First-principles data

Task: estimate the r2SCAN molecular dynamics result for the recoil ejection of N from the surface of AlN(0001), with three F for every four top Al atoms (kick along the outward normal to the N atom, which has 4 N-Al bonds to the surface and lies 2.23 Å below the highest atom, 1.00 nm² cell at 0 K) (remark: not checked against measurements; from the kinematics of one elastic head-on hit from behind, so not a sputtering threshold).
Answer: minimum He ion energy to give the threshold recoil 20.7 eV, minimum Ne ion energy to give the threshold recoil 14.8 eV, minimum Ar ion energy to give the threshold recoil 18.6 eV, minimum Kr ion energy to give the threshold recoil 29.1 eV, minimum Xe ion energy to give the threshold recoil 41.0 eV and minimum electron energy to give the threshold recoil 84.3 keV

Task: estimate the r2SCAN molecular dynamics result for the recoil ejection of F from the surface of initially adsorbate-free Cu(111) slab with F added at an areal density of 9.1 nm⁻² (outermost surface F, 3-fold coordinated to Cu, kicked straight out along the normal, lateral cell area 0.66 nm², 0 K) (remark: this method missed its lab check on differences between elements' cohesive energies; from the kinematics of one elastic head-on hit from behind, so not a sputtering threshold).
Answer: minimum He ion energy to give the threshold recoil 6.90 eV, minimum Ne ion energy to give the threshold recoil 3.97 eV, minimum Ar ion energy to give the threshold recoil 4.54 eV, minimum Kr ion energy to give the threshold recoil 6.58 eV, minimum Xe ion energy to give the threshold recoil 8.98 eV and minimum electron energy to give the threshold recoil 33.3 keV

Q: What does r2SCAN molecular dynamics give for the recoil ejection of F from the surface of initially bare Al(111), then modified (added F: 7.3 per nm²) (kick along the outward normal to the F atom, which has 1 F-Al bond to the surface and is outermost, 0.83 nm² cell at 0 K) (remark: this method missed its lab check on differences between elements' cohesive energies; from the kinematics of one elastic head-on hit from behind, so not a sputtering threshold)?
A: The minimum He ion energy to give the threshold recoil is 14.2 eV, the minimum Ne ion energy to give the threshold recoil is 8.18 eV, the minimum Ar ion energy to give the threshold recoil is 9.35 eV, the minimum Kr ion energy to give the threshold recoil is 13.6 eV, the minimum Xe ion energy to give the threshold recoil is 18.5 eV and the minimum electron energy to give the threshold recoil is 66.4 keV.